First-principles data

crystal; symmetry; functional; result
Be2HgCsF8; C2/m; r²SCAN; average spin moment per Hg atom including induced moments 1 μB
C7H12Cl6N6O6; C2; r2SCAN+rVV10; hole eff. mass (c direction) 1.6 m₀
SnTiCo2; P63/mmc; r²SCAN; "reflectivity at 450 nm 57 %; reflectivity at 550 nm 51 %; reflectivity at 633 nm 55 %; reflectivity at 650 nm 55 %"
CdCs6F8; R-3; r2SCAN shifted to the HSE06 gap; "long-wavelength index of refraction 1.54; high-frequency dielectric constant 2.37; real part of the complex refractive index at 589 nm 1.55; double refraction at long wavelengths 0.003; birefringence Δn at 589 nm 0.003; Abbe number 72"